Relaxed structures from a DFT study of SiH3Cl adsorbed on Si-terminated IrSi(011) (axes b < a < c) precovered with 8.9 Cl per nm²

They can include metastable forms and reference structures, such as a clean host or a free molecule. Learned potentials proposed many of the starting structures, and made any amorphous part.

A slab (Cl15H3Ir48Si49), relaxed in rev-vdW-DF2 with the first 48 atoms held:
115
Lattice="13.176 0 0 -5.5698 11.9409 0 0 0 27.5" pbc="T T F"
Si 6.923 2.416 6
Si -0.296 2.818 6
Si 2.237 5.401 6
Si 8.194 5.803 6
Si -2.449 8.386 6
Si 3.507 8.788 6
Si 6.04 11.371 6
Si -1.179 11.774 6
Ir 0.398 0.6 6.788
Ir 4.62 2.107 6.788
Ir 8.888 3.585 6.788
Ir -0.066 5.092 6.788
Ir 4.201 6.571 6.788
Ir 8.423 8.078 6.788
Ir -0.485 9.556 6.788
Ir 3.737 11.063 6.788
Ir 6.696 0.194 7.05
Ir 10.963 1.672 7.05
Ir 2.009 3.179 7.05
Ir 6.277 4.657 7.05
Ir -2.677 6.164 7.05
Ir 1.59 7.643 7.05
Ir 5.812 9.15 7.05
Ir -3.096 10.628 7.05
Si 2.703 0.961 7.837
Si 8.66 1.364 7.837
Si 11.193 3.947 7.837
Si 3.973 4.349 7.837
Si 6.506 6.932 7.837
Si -0.713 7.334 7.837
Si 1.82 9.917 7.837
Si 7.777 10.319 7.837
Si 12.434 0.724 8.916
Si 5.215 1.126 8.916
Si 7.747 3.709 8.916
Si 0.528 4.111 8.916
Si 3.061 6.694 8.916
Si 9.018 7.096 8.916
Si -1.625 9.68 8.916
Si 4.331 10.082 8.916
Ir 10.131 0.415 9.704
Ir 1.222 1.894 9.704
Ir 5.444 3.401 9.704
Ir 9.712 4.879 9.704
Ir 0.758 6.386 9.704
Ir 5.025 7.864 9.704
Ir -3.929 9.371 9.704
Ir 0.339 10.849 9.704
Ir -1.368 2.982 9.882
Ir 2.837 4.495 9.884
Ir 6.642 10.454 9.946
Ir 3.327 0.001 9.99
Ir 7.526 1.527 9.992
Ir 7.113 5.973 9.974
Ir -1.835 7.491 9.984
Ir 2.439 8.965 9.995
Si 3.495 2.298 10.736
Si 9.533 2.662 10.712
Si -1.178 5.259 10.748
Si -4.53 11.607 10.739
Si 4.808 5.628 10.774
Si 7.321 8.257 10.758
Si 0.162 8.621 10.778
Si 2.618 11.267 10.757
Si 6.051 2.485 11.839
Si 8.617 5.069 11.824
Si 3.936 8.028 11.829
Si -3.28 8.495 11.838
Si -0.729 11.045 11.844
Si 0.124 2.104 11.903
Si 1.395 5.47 11.86
Si 5.208 11.45 11.859
Ir 10.977 1.815 12.448
Ir 2.13 3.269 12.49
Ir 6.782 0.283 12.638
Ir 6.329 4.75 12.584
Ir -2.611 6.257 12.585
Ir 1.648 7.732 12.613
Ir 5.893 9.232 12.557
Ir -3.036 10.755 12.643
Ir 7.482 11.792 12.713
Ir 4.143 1.354 12.829
Ir 8.386 2.834 12.788
Ir -0.522 4.318 12.755
Ir 7.964 7.331 12.825
Ir -0.96 8.818 12.832
Ir 3.273 10.263 12.768
Ir 3.734 5.838 12.863
Si 9.114 0.645 13.621
Si 1.805 1.062 13.614
Si 10.434 3.863 13.636
Si 8.102 9.623 13.639
Si 4.206 3.627 13.705
Si -0.384 6.569 13.664
Si 5.742 6.903 13.7
Si 1.051 9.908 13.688
Cl 5.529 0.657 14.726
Cl 7.172 3.762 14.692
Cl 9.353 6.58 14.704
Cl 2.455 6.75 14.741
Cl 4.652 9.553 14.675
Cl -2.194 9.806 14.739
Cl 9.239 0.619 15.679
Cl 1.576 1.149 15.662
Cl 10.661 3.765 15.682
Cl -0.56 6.657 15.724
Cl 7.912 9.75 15.693
Cl 4.142 3.628 15.777
Cl 5.837 6.797 15.765
Cl 1.159 9.822 15.751
H 0.895 4.021 16.235
Si 1.271 4.325 17.639
H 2.047 5.592 17.721
H 2.037 3.2 18.24
Cl -0.471 4.556 18.742

A slab (Cl15H3Ir48Si49), relaxed in rev-vdW-DF2 with the first 48 atoms held:
115
Lattice="13.176 0 0 -5.5698 11.9409 0 0 0 27.5" pbc="T T F"
Si 6.923 2.416 6
Si -0.296 2.818 6
Si 2.237 5.401 6
Si 8.194 5.803 6
Si -2.449 8.386 6
Si 3.507 8.788 6
Si 6.04 11.371 6
Si -1.179 11.774 6
Ir 0.398 0.6 6.788
Ir 4.62 2.107 6.788
Ir 8.888 3.585 6.788
Ir -0.066 5.092 6.788
Ir 4.201 6.571 6.788
Ir 8.423 8.078 6.788
Ir -0.485 9.556 6.788
Ir 3.737 11.063 6.788
Ir 6.696 0.194 7.05
Ir 10.963 1.672 7.05
Ir 2.009 3.179 7.05
Ir 6.277 4.657 7.05
Ir -2.677 6.164 7.05
Ir 1.59 7.643 7.05
Ir 5.812 9.15 7.05
Ir -3.096 10.628 7.05
Si 2.703 0.961 7.837
Si 8.66 1.364 7.837
Si 11.193 3.947 7.837
Si 3.973 4.349 7.837
Si 6.506 6.932 7.837
Si -0.713 7.334 7.837
Si 1.82 9.917 7.837
Si 7.777 10.319 7.837
Si 12.434 0.724 8.916
Si 5.215 1.126 8.916
Si 7.747 3.709 8.916
Si 0.528 4.111 8.916
Si 3.061 6.694 8.916
Si 9.018 7.096 8.916
Si -1.625 9.68 8.916
Si 4.331 10.082 8.916
Ir 10.131 0.415 9.704
Ir 1.222 1.894 9.704
Ir 5.444 3.401 9.704
Ir 9.712 4.879 9.704
Ir 0.758 6.386 9.704
Ir 5.025 7.864 9.704
Ir -3.929 9.371 9.704
Ir 0.339 10.849 9.704
Ir 7.123 5.967 9.881
Ir -1.851 7.479 9.88
Ir 3.322 0.01 9.998
Ir 7.527 1.496 9.95
Ir -1.361 2.982 9.986
Ir 2.841 4.514 9.997
Ir 2.424 8.956 9.961
Ir 6.656 10.478 9.986
Si 9.532 2.648 10.744
Si -1.187 5.277 10.737
Si 4.849 5.649 10.71
Si 7.309 8.248 10.745
Si 3.501 2.313 10.759
Si 0.12 8.615 10.772
Si 2.637 11.236 10.769
Si -4.525 11.606 10.786
Si 0.154 2.095 11.845
Si 1.362 5.479 11.841
Si 3.933 8.069 11.823
Si -0.744 11.023 11.83
Si 5.218 11.493 11.84
Si 6.096 2.498 11.859
Si 8.614 5.094 11.899
Si -3.291 8.467 11.862
Ir 6.289 4.803 12.45
Ir -2.554 6.265 12.477
Ir 6.779 0.284 12.572
Ir 2.089 3.273 12.64
Ir 1.651 7.751 12.572
Ir 5.88 9.249 12.595
Ir -3.031 10.724 12.621
Ir 11.032 1.813 12.656
Ir 8.369 2.844 12.718
Ir 7.966 7.304 12.746
Ir 4.157 1.316 12.773
Ir -0.542 4.364 12.848
Ir 3.691 5.821 12.778
Ir 3.291 10.345 12.848
Ir 7.535 11.804 12.848
Ir -0.945 8.83 12.865
Si 4.426 3.639 13.618
Si 10.293 4.065 13.616
Si 5.744 6.855 13.626
Si 8.993 0.684 13.654
Si 1.936 0.959 13.694
Si -0.491 6.626 13.725
Si 8.116 9.55 13.67
Si 1.066 9.897 13.7
Cl 5.543 0.624 14.686
Cl 0.842 3.645 14.732
Cl 2.476 6.752 14.685
Cl 4.681 9.578 14.72
Cl -2.199 9.76 14.745
Cl 11.87 0.847 14.751
Cl 10.017 4.266 15.647
Cl 8.799 0.841 15.71
Cl 4.51 3.618 15.682
Cl 5.94 6.75 15.676
Cl 7.997 9.533 15.735
Cl 2.041 0.868 15.759
Cl -0.579 6.646 15.787
Cl 1.16 9.795 15.765
H 7.41 3.617 17.285
Cl 8.425 6.123 18.359
Si 7.198 4.458 18.492
H 5.788 4.924 18.566
H 7.566 3.712 19.724

A slab (Cl15H3Ir48Si49), relaxed in rev-vdW-DF2 with the first 48 atoms held:
115
Lattice="13.176 0 0 -5.5698 11.9409 0 0 0 27.5" pbc="T T F"
Si 6.923 2.416 6
Si -0.296 2.818 6
Si 2.237 5.401 6
Si 8.194 5.803 6
Si -2.449 8.386 6
Si 3.507 8.788 6
Si 6.04 11.371 6
Si -1.179 11.774 6
Ir 0.398 0.6 6.788
Ir 4.62 2.107 6.788
Ir 8.888 3.585 6.788
Ir -0.066 5.092 6.788
Ir 4.201 6.571 6.788
Ir 8.423 8.078 6.788
Ir -0.485 9.556 6.788
Ir 3.737 11.063 6.788
Ir 6.696 0.194 7.05
Ir 10.963 1.672 7.05
Ir 2.009 3.179 7.05
Ir 6.277 4.657 7.05
Ir -2.677 6.164 7.05
Ir 1.59 7.643 7.05
Ir 5.812 9.15 7.05
Ir -3.096 10.628 7.05
Si 2.703 0.961 7.837
Si 8.66 1.364 7.837
Si 11.193 3.947 7.837
Si 3.973 4.349 7.837
Si 6.506 6.932 7.837
Si -0.713 7.334 7.837
Si 1.82 9.917 7.837
Si 7.777 10.319 7.837
Si 12.434 0.724 8.916
Si 5.215 1.126 8.916
Si 7.747 3.709 8.916
Si 0.528 4.111 8.916
Si 3.061 6.694 8.916
Si 9.018 7.096 8.916
Si -1.625 9.68 8.916
Si 4.331 10.082 8.916
Ir 10.131 0.415 9.704
Ir 1.222 1.894 9.704
Ir 5.444 3.401 9.704
Ir 9.712 4.879 9.704
Ir 0.758 6.386 9.704
Ir 5.025 7.864 9.704
Ir -3.929 9.371 9.704
Ir 0.339 10.849 9.704
Ir -1.368 2.982 9.881
Ir 2.835 4.492 9.881
Ir 7.527 1.527 9.994
Ir 7.111 5.97 9.959
Ir -1.834 7.493 9.984
Ir 2.438 8.966 9.997
Ir 6.644 10.452 9.95
Ir -2.245 11.937 9.984
Si 3.501 2.29 10.741
Si 9.531 2.665 10.712
Si -1.181 5.263 10.746
Si -4.526 11.604 10.745
Si 4.806 5.63 10.769
Si 7.325 8.25 10.768
Si 0.16 8.622 10.786
Si 2.618 11.268 10.76
Si 6.052 2.492 11.84
Si 8.623 5.084 11.823
Si 3.942 8.039 11.828
Si -3.27 8.511 11.841
Si -0.729 11.056 11.846
Si 0.125 2.11 11.898
Si 1.397 5.482 11.861
Si 5.214 11.454 11.859
Ir 10.977 1.82 12.447
Ir 2.132 3.281 12.479
Ir 6.78 0.29 12.642
Ir 6.34 4.765 12.565
Ir -2.608 6.268 12.594
Ir 1.656 7.739 12.621
Ir 5.896 9.239 12.567
Ir -0.524 4.32 12.747
Ir -3.026 10.772 12.659
Ir 7.487 11.8 12.718
Ir 8.386 2.84 12.789
Ir 7.978 7.359 12.847
Ir -0.951 8.823 12.85
Ir 3.275 10.273 12.774
Ir 4.145 1.384 12.856
Ir 3.744 5.845 12.863
Si 9.119 0.653 13.623
Si 1.8 1.085 13.621
Si 10.435 3.868 13.636
Si 4.197 3.644 13.726
Si -0.374 6.568 13.667
Si 5.754 6.908 13.701
Si 8.11 9.639 13.654
Si 1.055 9.916 13.693
Cl 5.535 0.661 14.737
Cl 7.15 3.765 14.678
Cl 9.366 6.584 14.719
Cl 2.487 6.773 14.743
Cl 4.659 9.564 14.683
Cl -2.188 9.806 14.755
Cl 9.237 0.623 15.682
Cl 1.5 1.281 15.656
Cl 10.637 3.753 15.686
Cl -0.496 6.561 15.734
Cl 7.915 9.79 15.708
Cl 4.103 3.67 15.788
Cl 5.853 6.798 15.766
Cl 1.164 9.823 15.759
H 4.922 1.171 17.744
H 7.059 0.045 18.13
Cl 7.206 2.944 18.069
Si 6.195 1.191 18.514
H 5.921 1.177 19.975

A slab (Cl15H3Ir48Si49), relaxed in rev-vdW-DF2 with the first 48 atoms held:
115
Lattice="13.176 0 0 -5.5698 11.9409 0 0 0 27.5" pbc="T T F"
Si 6.923 2.416 6
Si -0.296 2.818 6
Si 2.237 5.401 6
Si 8.194 5.803 6
Si -2.449 8.386 6
Si 3.507 8.788 6
Si 6.04 11.371 6
Si -1.179 11.774 6
Ir 0.398 0.6 6.788
Ir 4.62 2.107 6.788
Ir 8.888 3.585 6.788
Ir -0.066 5.092 6.788
Ir 4.201 6.571 6.788
Ir 8.423 8.078 6.788
Ir -0.485 9.556 6.788
Ir 3.737 11.063 6.788
Ir 6.696 0.194 7.05
Ir 10.963 1.672 7.05
Ir 2.009 3.179 7.05
Ir 6.277 4.657 7.05
Ir -2.677 6.164 7.05
Ir 1.59 7.643 7.05
Ir 5.812 9.15 7.05
Ir -3.096 10.628 7.05
Si 2.703 0.961 7.837
Si 8.66 1.364 7.837
Si 11.193 3.947 7.837
Si 3.973 4.349 7.837
Si 6.506 6.932 7.837
Si -0.713 7.334 7.837
Si 1.82 9.917 7.837
Si 7.777 10.319 7.837
Si 12.434 0.724 8.916
Si 5.215 1.126 8.916
Si 7.747 3.709 8.916
Si 0.528 4.111 8.916
Si 3.061 6.694 8.916
Si 9.018 7.096 8.916
Si -1.625 9.68 8.916
Si 4.331 10.082 8.916
Ir 10.131 0.415 9.704
Ir 1.222 1.894 9.704
Ir 5.444 3.401 9.704
Ir 9.712 4.879 9.704
Ir 0.758 6.386 9.704
Ir 5.025 7.864 9.704
Ir -3.929 9.371 9.704
Ir 0.339 10.849 9.704
Ir -1.368 2.982 9.881
Ir 2.835 4.491 9.879
Ir 7.527 1.528 9.994
Ir 7.109 5.969 9.958
Ir -1.833 7.494 9.987
Ir 2.438 8.966 9.996
Ir 6.644 10.451 9.951
Ir -2.246 11.936 9.981
Si 3.504 2.287 10.742
Si 9.531 2.666 10.713
Si -1.182 5.265 10.747
Si -4.525 11.603 10.742
Si 4.806 5.629 10.774
Si 7.325 8.248 10.773
Si 0.162 8.623 10.786
Si 2.618 11.268 10.76
Si 6.052 2.498 11.842
Si 8.622 5.09 11.824
Si 3.945 8.043 11.83
Si -3.27 8.514 11.841
Si -0.73 11.059 11.845
Si 0.126 2.114 11.895
Si 1.399 5.486 11.861
Si 5.213 11.456 11.859
Ir 10.978 1.822 12.448
Ir 2.135 3.286 12.476
Ir 6.776 0.294 12.64
Ir 6.342 4.772 12.571
Ir -2.607 6.269 12.597
Ir 1.658 7.744 12.62
Ir 5.897 9.243 12.575
Ir -0.521 4.325 12.747
Ir -3.025 10.777 12.662
Ir 7.487 11.801 12.714
Ir 8.386 2.843 12.789
Ir -0.952 8.824 12.849
Ir 3.275 10.28 12.777
Ir 4.145 1.393 12.868
Ir 3.746 5.849 12.871
Ir 7.982 7.368 12.856
Si 9.117 0.657 13.624
Si 1.798 1.09 13.612
Si 10.436 3.873 13.632
Si 4.194 3.649 13.736
Si -0.372 6.571 13.669
Si 5.756 6.916 13.704
Si 8.112 9.646 13.66
Si 1.055 9.919 13.696
Cl 5.534 0.656 14.734
Cl 7.155 3.766 14.688
Cl 9.37 6.587 14.724
Cl 2.488 6.779 14.746
Cl 4.661 9.575 14.687
Cl -2.184 9.802 14.75
Cl 1.429 1.333 15.633
Cl 9.223 0.631 15.685
Cl 10.651 3.755 15.682
Cl -0.493 6.568 15.735
Cl 7.923 9.809 15.715
Cl 4.099 3.66 15.8
Cl 5.851 6.81 15.77
Cl 1.166 9.826 15.759
Cl -1.349 11.557 17.871
H -4.156 11.775 18.59
H 2.662 1.936 18.665
Si 2.696 0.482 18.972
H 2.983 0.26 20.413

A slab (Cl15H3Ir48Si49), relaxed in rev-vdW-DF2 with the first 48 atoms held:
115
Lattice="13.176 0 0 -5.5698 11.9409 0 0 0 27.5" pbc="T T F"
Si 6.923 2.416 6
Si -0.296 2.818 6
Si 2.237 5.401 6
Si 8.194 5.803 6
Si -2.449 8.386 6
Si 3.507 8.788 6
Si 6.04 11.371 6
Si -1.179 11.774 6
Ir 0.398 0.6 6.788
Ir 4.62 2.107 6.788
Ir 8.888 3.585 6.788
Ir -0.066 5.092 6.788
Ir 4.201 6.571 6.788
Ir 8.423 8.078 6.788
Ir -0.485 9.556 6.788
Ir 3.737 11.063 6.788
Ir 6.696 0.194 7.05
Ir 10.963 1.672 7.05
Ir 2.009 3.179 7.05
Ir 6.277 4.657 7.05
Ir -2.677 6.164 7.05
Ir 1.59 7.643 7.05
Ir 5.812 9.15 7.05
Ir -3.096 10.628 7.05
Si 2.703 0.961 7.837
Si 8.66 1.364 7.837
Si 11.193 3.947 7.837
Si 3.973 4.349 7.837
Si 6.506 6.932 7.837
Si -0.713 7.334 7.837
Si 1.82 9.917 7.837
Si 7.777 10.319 7.837
Si 12.434 0.724 8.916
Si 5.215 1.126 8.916
Si 7.747 3.709 8.916
Si 0.528 4.111 8.916
Si 3.061 6.694 8.916
Si 9.018 7.096 8.916
Si -1.625 9.68 8.916
Si 4.331 10.082 8.916
Ir 10.131 0.415 9.704
Ir 1.222 1.894 9.704
Ir 5.444 3.401 9.704
Ir 9.712 4.879 9.704
Ir 0.758 6.386 9.704
Ir 5.025 7.864 9.704
Ir -3.929 9.371 9.704
Ir 0.339 10.849 9.704
Ir 2.429 8.954 9.888
Ir 3.314 0.004 9.967
Ir 7.539 1.508 9.968
Ir -1.372 2.992 9.983
Ir 2.854 4.499 9.965
Ir 7.123 5.976 9.963
Ir -1.846 7.486 9.978
Ir 6.651 10.461 9.955
Si 0.153 8.627 10.749
Si 3.519 2.29 10.777
Si 9.526 2.659 10.796
Si -1.179 5.29 10.784
Si 4.855 5.632 10.763
Si 7.328 8.254 10.808
Si 2.637 11.224 10.788
Si -4.538 11.611 10.791
Si 0.161 2.133 11.831
Si 6.138 2.545 11.826
Si 8.685 5.146 11.845
Si 3.934 8.141 11.835
Si -3.259 8.509 11.838
Si -0.71 11.083 11.832
Si 5.231 11.515 11.829
Si 1.438 5.542 11.863
Ir 1.651 7.833 12.512
Ir 6.798 0.341 12.61
Ir 11.06 1.817 12.637
Ir 2.119 3.327 12.597
Ir 6.388 4.814 12.642
Ir 5.924 9.317 12.599
Ir -2.997 10.773 12.613
Ir -2.563 6.321 12.673
Ir 4.195 1.41 12.848
Ir -0.5 4.38 12.83
Ir 3.732 5.89 12.781
Ir 8.468 2.91 12.877
Ir 7.998 7.42 12.93
Ir -0.916 8.867 12.858
Ir 3.31 10.381 12.877
Ir 7.581 11.866 12.876
Si 5.7 7.002 13.503
Si 4.334 3.684 13.644
Si 9.014 0.706 13.72
Si 1.972 1 13.711
Si 10.461 3.997 13.723
Si -0.217 6.67 13.666
Si 8.136 9.682 13.734
Si 1.107 9.893 13.715
Cl 5.581 0.66 14.737
Cl 0.904 3.653 14.722
Cl -2.17 9.788 14.733
Cl 11.881 0.848 14.76
Cl 7.211 3.868 14.767
Cl 9.411 6.687 14.802
Cl 4.7 9.589 14.765
H 2.975 6.869 15.486
Cl 4.162 3.758 15.723
Cl -0.132 6.638 15.743
Cl 8.869 0.731 15.789
Cl 2.069 0.884 15.779
Cl 10.568 3.893 15.791
Cl 7.982 9.704 15.808
Cl 1.186 9.809 15.79
Cl 5.834 6.815 15.99
Si 3.812 7.047 16.698
H 3.764 8.399 17.3
H 3.667 5.978 17.712
